Calculated properties

formula  space group  system  theory  remark  formation energy [eV atom⁻¹]
C1 Se1 Y2  #160  -  optB88-vdW  doubtful: it includes the strain energy of another functional's geometry  -1.3
P2 Po3  #166  -  rev-vdW-DF2  -  0.2
Fe1 Ir2 Mo1  #123  -  optPBE-vdW  -  -0.2
AgCuCdSnSe2S2  C2  1 + 1 superlattice  DFT-r2SCAN  -  -0.4
Ti2Mn  I4/mmm  -  TPSS  -  -0.2
Lu1 S8 Ta2 Y1  #10  1 + 1 superlattice  r2SCAN+rVV10  doubtful: it includes the strain energy of another functional's geometry  -1.6
Al1 Re4 W1  #216  -  DFT-HSE06  -  0.3
Co4 Ga1 Mn2 Si1  #129  2 + 2 superlattice  DFT-r2SCAN  doubtful: it includes the strain energy of another functional's geometry  -0.4